First-principles data

According to r²SCAN, InP in P63mc (wurtzite structure, in tension along [10-10], other stresses relaxed) (remark: this method missed its lab check) has a theoretical tensile strength, taken at the first true-stress peak of 12.3 GPa and a σ_ideal/E of 0.132.

At the r²SCAN level, barium titanate (BaTiO3) in P4mm (tetragonal perovskite, pulled along [111] with every other stress component zero) (remark: this method missed its lab check; in r2SCAN the structure is unstable, or nearly so, even before it's strained; the structure may change to another form before the highest stress; earlier instabilities weren't tested) shows a theoretical tensile strength, taken at the first true-stress peak of 12.8 GPa.

According to PBEsol, gallium antimonide (GaSb) in F-43m ([110] tensile deformation with full transverse and shear relaxation) (remark: the same calculation in r2SCAN missed its lab check) has a theoretical tensile strength, taken at the first true-stress peak of 7.88 GPa.

According to HSE06 on r²SCAN geometries, barium zirconate (BaZrO3) in Pm-3m (cubic perovskite, uniaxial tension along [100], lateral stresses relaxed) (remark: the same calculation in r2SCAN missed its lab check; in r2SCAN an instability sets in before the peak) has an ideal tensile strength estimated at the r2SCAN peak strain of 21.2 GPa.

According to r²SCAN, AlAs in F-43m (under a constant hydrostatic tension of 2 GPa, in tension along [100], other stresses relaxed, stress and strain counted from the hydrostatic state) (remark: not checked against measurements) has a theoretical tensile strength, taken at the first true-stress peak of 24.0 GPa and an engineering strain corresponding to the ideal tensile strength of 35 %.

At the RPBE level, an ordered alloy with Mn on 1 of 16 Mo sites in Mo in Im-3m (neutral Mo15Mn cell of symmetry Pm-3m, in tension along [100], other stresses relaxed) (remark: not checked against measurements; earlier instabilities weren't tested) shows a theoretical tensile strength, taken at the first true-stress peak of 24.3 GPa, an engineering strain corresponding to the ideal tensile strength of 12.5 % and a Δσ_ideal/σ_ideal(pure host) of -11.5 %.

According to RPBE, an ordered substitutional alloy with Te occupying 1/16 of the Cu sites in copper (Cu) in Fm-3m (Cu15Te, no net charge, symmetry Im-3m, stretched along [110], other stresses zero) (remark: not checked against measurements; earlier instabilities weren't tested) has a theoretical tensile strength, taken at the first true-stress peak of 3.14 GPa, an engineering strain corresponding to the ideal tensile strength of 7.5 % and a Δσ_ideal/σ_ideal(pure host) of -29.1 %.